Formula	Symmetry	Theory	E<sub>f</sub> [eV atom⁻¹]
Ir2HfIn	I4/mmm	r2SCAN	-0.76